Computed values

According to HSE06, CN (Pnnm, No. 58) (at 4 GPa) has a computed VBM–CBM gap of 5.4 eV.

At the HSE06 level, vanadium monotelluride (Cmcm, No. 63) (+2.4% uniaxial strain along [100], other dimensions held) shows a computed VBM–CBM gap of 0.4 eV.

According to r2SCAN+rVV10, Ir2PtGe4 (R-3m, No. 166) has a computed VBM–CBM gap of 0.0 eV.

According to LDA, La2PtAs2 (P63/mmc) has a computed VBM–CBM gap of 0.0 eV.

According to LDA, Zr2HfSiC4 (P3m1, No. 156) (at 10 GPa) has a computed VBM–CBM gap of 0.6 eV.

At the vdW-DF-cx level, Ta2W2S5Te3 (P3m1, No. 156) shows a computed VBM–CBM gap of 0.0 eV.

At the rMS-RPBEl level, W2Ti (P6_3/mmc, No. 194) shows a computed VBM–CBM gap of 0.0 eV.

At the RS-DDH level, Ga2Al2BaO7 (P6_3/m, No. 176) (at 4.5 GPa) shows a computed VBM–CBM gap of 7.2 eV.

According to HISS, infinite-layer NiLaO2 (+2.4% uniaxial strain along [001], other dimensions held) has a computed VBM–CBM gap of 0.0 eV.

At the LAK level, Rh4TiMg3 (P4/mmm, No. 123) (+3.6% uniaxial strain along [001]) shows a computed VBM–CBM gap of 0.0 eV.

At the rev-vdW-DF2 level, ordered TiTe1.25S0.75 (Cm, No. 8) (on the lattice of Hf4Te5S3) shows a computed VBM–CBM gap of 0.0 eV.

According to mBEEF, BeMgSi2As4 (I-4, No. 82) (-1% biaxial strain in the (001) plane) has a computed VBM–CBM gap of 1.7 eV.

At the HSEsol level, NiPt7 (Fm-3m, No. 225) (-3% uniaxial strain along [111], other dimensions held) shows a computed VBM–CBM gap of 0.0 eV.

At the r2SCAN+rVV10 level, Mo4S3 (R-3m, No. 166) (on the lattice of Bi4S3) shows a computed VBM–CBM gap of 0.0 eV.

According to HSE06, mercury selenide (P4_2/mnm, No. 136) has a computed VBM–CBM gap of 0.0 eV. When HgSe (F-43m) is measured, the band gap is 0.0 eV (zero-gap material).

According to HSE06, LiSeAsS (Cm, No. 8) has a computed VBM–CBM gap of 0.9 eV.